DFT results

SevenNet-0 (machine-learned potential) gives Ca2MgNAs (space group P4/mmm, #123) (using the Ca2MgNSb cell parameters) a lowest optical phonon at the zone centre (negative if imaginary) of -41.49 cm⁻¹.

PBEsol predicts that BeMgCd2Te4 (space group P-42m, #111) (under biaxial strain of -1.6% in the (001) plane) has a lowest optical phonon at the zone centre (negative if imaginary) of 34.27 cm⁻¹, a mean electronic relative permittivity of 7.686, a long-wavelength refractive index (mean over directions) of 2.772 and a birefringence (extraordinary less ordinary index) of 0.050.

PET-MAD-S 1.6 (machine-learned potential) predicts that BaPdAs2 (space group Cmcm, #63) (using the BaPdSb2 cell parameters) has a lowest optical phonon at the zone centre (negative if imaginary) of -77.12 cm⁻¹.

r2SCAN gives MgHfO3 (space group R-3) a lowest optical phonon at the zone centre (negative if imaginary) of 131.1 cm⁻¹, a mean electronic relative permittivity of 3.709, a long-wavelength refractive index (mean over directions) of 1.926 and a birefringence (extraordinary less ordinary index) of -0.136.